Calculated properties

r²SCAN+D3(BJ)-ATM run on SrPd2Ga [R-3m] finished: mean density of states in a window of roughly ±0.4 eV centred on EF = 0.385 states/eV per atom
r²SCAN+rVV10+SOC run on La2Au4Al3Si [P-4m2] finished: mean density of states in a window of roughly ±0.4 eV centred on EF = 0.448 states/eV per atom
BEEF-vdW run on SrCa6Mg2 [P4/mmm], neutral Ca vacancy (site 2 of 3), 36-atom cell finished: mean density of states in a window of roughly ±0.4 eV centred on EF = 1.160 states/eV per atom
LDA run on ZrTiSe4 [P2/m], N substitutional on Se (next to 2 Ti and 1 Zr), on 1 of 16 sublattice sites finished: mean density of states in a window of roughly ±0.4 eV centred on EF = 0.217 states/eV per atom
r2SCAN run on La2Ir4CuP3 [P-4m2], Lu substitutional on La, on 1 of 6 sublattice sites finished: mean density of states in a window of roughly ±0.4 eV centred on EF = 0.359 states/eV per atom
r2SCAN run on W2Pt3Pd [Pmm2] finished: mean density of states in a window of roughly ±0.4 eV centred on EF = 0.503 states/eV per atom
LDA run on AlGa [Amm2] finished: mean density of states in a window of roughly ±0.4 eV centred on EF = 0.373 states/eV per atom
PBEsol run on Y2Co2Ga [P4/mbm], neutral Co interstitial, 30-atom cell (remark: doubtful: it relaxed to a cell whose proportions differ from the given one's by over 8%) finished: mean density of states in a window of roughly ±0.4 eV centred on EF = 0.929 states/eV per atom, DOS spin polarization near EF = -1.76 %, total spin moment per cell = 0.682 μ_B, largest local spin magnetic moment μ_spin = 0.357 μ_B
HSE06 run on La3NiCu3 [P-1] finished: mean density of states in a window of roughly ±0.4 eV centred on EF = 0.564 states/eV per atom
HSE12s run on Sc5SiSeS3 [Cm] finished: mean density of states in a window of roughly ±0.4 eV centred on EF = 0.350 states/eV per atom, mixing enthalpy with respect to I4/m Sc5SiSe4 and I4/m Sc5SiS4 = 8.215 meV/atom
r²SCAN+D3(BJ)-ATM run on BaZn5 [Cmcm] finished: mean density of states in a window of roughly ±0.4 eV centred on EF = 0.373 states/eV per atom
PBEsol run on hexagonal WC [P-6m2], Lu substitutional on W, on 1 of 18 sublattice sites (remark: doubtful: the average over energy may be far from the value at the Fermi level itself, and can even change the other way) finished: mean density of states in a window of roughly ±0.4 eV centred on EF = 0.318 states/eV per atom
HSE06 run on A15 Cr3Ge, As substitutional on Ge, on 1 of 8 sublattice sites finished: mean density of states in a window of roughly ±0.4 eV centred on EF = 0.515 states/eV per atom
PBEsol run on KSr2Nb3O9 [P-3m1], Ba substitutional on Sr, on 1 of 4 sublattice sites finished: mean density of states in a window of roughly ±0.4 eV centred on EF = 0.201 states/eV per atom
MS0 run on TiTaMn4 [F-43m], Cr substituting for Mn, 1 in 16 (remark: doubtful: the cells may be in different spin or electronic states, so their differences needn't come from the stated change) finished: mean density of states in a window of roughly ±0.4 eV centred on EF = 0.822 states/eV per atom, DOS spin polarization near EF = -8.97 %, total spin moment per cell = 15.79 μ_B, largest local spin magnetic moment μ_spin = 2.338 μ_B
PBEsol run on LaYRu4 [F-43m], Mn substitutional on Ru, on 1 of 16 sublattice sites finished: mean density of states in a window of roughly ±0.4 eV centred on EF = 1.266 states/eV per atom, DOS spin polarization near EF = -0.75 %, largest local spin magnetic moment μ_spin = 2.925 μ_B